Calculated properties

MeCHO adsorbed on bare W(110), non-dissociative adsorption, θ = 0.88 nm⁻²
functional: rev-vdW-DF2
shortest bond from adsorbate O to surface W: 2.08 Å